Within collision-limit rate theory on PBE0-D3(BJ)//ωB97X-D3(BJ), the protonolysis reaction YCl3(g) + H2O2(g) → Y(OOH)Cl2(g) + HCl(g) (remark: the same calculation in ωB97M-V missed its lab check on rates; no saddle was found, and the real rate may be far lower) is found to have an upper bound on log10 k_HPL at 100 °C (k in cm³/molecule/s) of -10.9, an upper bound on log10 k_HPL at 200 °C (k in cm³/molecule/s) of -10.6, an upper bound on log10 k_HPL at 300 °C (k in cm³/molecule/s) of -10.4 and an upper bound on log10 k_HPL at 400 °C (k in cm³/molecule/s) of -10.3.